Calculated properties

anatase TiO₂, Al_Ti, charge +1, spin 1, about Cs symmetry, nucleus: Ti with 6 O at 1.85 to 2.10 Å, 2.1 Å from the atom with the most spin
functional: r²SCAN on HSE06 geometries
remark: a lower, rearranged state exists; in a test radical the isotropic part was over 25% off the all-electron value
isotropic hyperfine parameter a for ⁴⁷Ti: 2.51 MHz
dipolar hyperfine constant T for ⁴⁷Ti (A∥ = a_iso + 2T): -0.12 MHz